{"formula": "Y₃Te₂S₂(001)", "sg": "C2/m, monoclinic", "case": "7.2 Å film", "xc": "r2SCAN", "surface formation energy [J m⁻²]": 0.4}
{"formula": "Au₈Sn(001)", "sg": "I4/mmm, tetragonal", "case": "8.2 Å film", "xc": "PBEsol", "remark": "doubtful", "mean density of states in a window of roughly ±0.2 eV centred on EF [states/eV per atom]": 0.277}